{"formula": "zinc-blende boron phosphide", "sg": "F4̄3m, #216", "case": "uniaxially strained by -2% along [110]", "expt.": "unstrained BP (F-43m): band gap 2.1 eV (indirect)", "xc": "GW (G₀W₀@PBEsol)", "calculated energy gap [eV]": 1.69}
{"formula": "WMo₃S₅Se₃", "sg": "Pm, #6", "case": "+3% strain along [010], no Poisson relaxation", "xc": "PBE+rVV10L", "calculated energy gap [eV]": 0.72}